Mg₂Au₂Ga in Fdd2
functional: PBEsol
atomic volume: 18.4 Å³/atom

anti-ThCr2Si2-type Dy₂BiO₂, at 10 gigapascals
functional: PET-OMat-S (machine-learned potential)
atomic volume: 18.3 Å³/atom

ZnNi₅ in P6/mmm
functional: HSE06
mean density of states in a window of roughly ±0.2 eV centred on EF: 0.459 states/eV per atom
spin polarization P close to the Fermi level: -52.35 %
maximum local spin moment: 0.886 μ_B

Cr₂MoVN₄ in P6̄m2
functional: PBEsol+DMFT
maximum long-time d-shell magnetic moment in the paramagnetic phase: 0.605 μ_B
highest instantaneous on-site magnetic moment of the d electrons: 1.978 μ_B
quasiparticle mass renormalisation: 1.647